DFT results

[r2SCAN+rVV10] BiAlCl6 (P21/c): elastic stiffness C44 = 7.4 GPa, elastic stiffness C55 = 8.5 GPa, elastic stiffness C66 = 9.5 GPa, elastic stiffness C15 = 6.2 GPa, elastic stiffness C25 = 4.9 GPa, elastic stiffness C35 = 4.5 GPa